DFT results

formula & system & method & remark & oxygen–oxygen bond length [angstrom] & highest defect-mode frequency in the harmonic, fixed-host approximation [cm^-1] & mean q$_{Bader}$ of that O [e] \\
\hline
interstitial O in a-InGaZnO$_4$ at a reduced density of 5.24 g/cm³ & charge 0, as a peroxide ion, with O bonded to Ga at 1.94 Å, Ga at 1.97 Å, and O bonded to Zn at 1.97 Å, In at 2.34 Å & r2SCAN meta-GGA & a learned potential made the glass & 1.490 & 836 & -0.71 \\